DFT results

NaAs4O6I in P6/mmm, #191
functional: hybrid DFT (HSE06)
theoretical band gap: 3.62 eV

HfLiCsSe3 in Cmcm, #63
functional: DFT (r2SCAN)
ε(0): 40.1

K3Ta3O6(BO3)2 in P-62m
functional: DFT (r2SCAN)
high-frequency relative permittivity: 3.87
lowest optic-mode frequency ω_opt,min: 52 cm⁻¹
highest Γ-point phonon frequency including LO–TO splitting: 1417 cm⁻¹
largest principal refractive index: 2.00
largest principal component of the Born dynamical charge on tantalum: 8.81 e

Pt2PdCa2 in Immm, #71
functional: DFT (r2SCAN)
E_f: -0.91 eV/atom

BaNaH3 in R-3c, #167
functional: hybrid DFT (HSE06)
theoretical band gap: 3.87 eV

Al2Mg2Se5 in P-3m1, #164
functional: rev-vdW-DF2
net magnetization: 0.00 μB per atom

MgThHo2As4 in P4/mmm, #123
functional: PBEsol, at 300 K with vibrations
PBEsol volume at room temperature including vibrational effects: 24.35 Å³ per atom

HfBi in Cmcm
functional: DFT (r2SCAN)
E_f: -0.25 eV/atom

TlNa4Se in Cmcm, #63, wavelength: 633, thickness: 10
functional: PBE, for the best-conducting or the mean polarisation
lowest plasmon energy ħω_p (highest-conductivity or averaged polarization): 1.73 eV

Pd2MgH2 in I4/mmm, #139
functional: DFT (r2SCAN)
average volume per atom: 10.3 Å³ per atom

IrSeBr in Pmmn, #59
functional: r2SCAN+rVV10
average volume per atom: 23.2 Å³ per atom

SnAl6Ga4 in Immm, #71, wavelength: 633, thickness: 10
functional: DFT (r2SCAN)
spectrally averaged (700–1350 nm) volume-normalised absorption of a small nanosphere in water: 0.8 μm² per μm³
⟨ε_2^inter⟩ (λ = 800–2500 nm): 114.2

GaCu2Sr2 in P-3m1, #164
functional: DFT (r2SCAN)
D_calc: 4.42 g cm⁻³
energy above the lowest-energy combination of other phases: 14 meV/atom
cohesive energy: 3.07 eV/atom
N(E_F): 0.53 per eV per atom

Pb3KSbTe5 in R3m, #160
functional: hybrid DFT (HSE06)
theoretical band gap: 0.67 eV

HoScB4 in P6/mmm
functional: DFT (r2SCAN)
average volume per atom: 10.9 Å³ per atom

PtRbCsP2 in Cmcm, #63
functional: r2SCAN+rVV10, harmonic
maximum phonon frequency (r2SCAN): 508 cm⁻¹
frequency of the leading phonon instability in r²SCAN (negative, 0 if no mode is unstable): 0 cm⁻¹
r2SCAN-calculated lowest optical vibrational frequency at Γ (minus sign for imaginary modes): 45 cm⁻¹
Rb phonon band center from r2SCAN: 81 cm⁻¹
single-axis r.m.s. atomic displacement √⟨u²⟩ of Rb at T = 0 K (r2SCAN meta-GGA): 0.0526 Å
⟨F⟩_Rb (r²SCAN): 36 N/m